DFT results

compound  system  method  minimum interatomic distance between Cl of the adsorbed molecule and Zr of the substrate surface [Å]  Mo height of the precursor above the pristine layer's top heavy atom [Å]  q_Bader of the adsorbed molecule [e]
hydroxylated m-ZrO₂(1̄11) with 4.5 bridging OH/nm²  MoCl5 adsorbed on a full inhibitor layer of acetic acid (bound by AcOH + OH* → C2H3O2* + H2O; 4.5 per nm²), less one molecule per cell,, 1.33 nm² cell  r2SCAN+rVV10  2.97  0.5  -0.07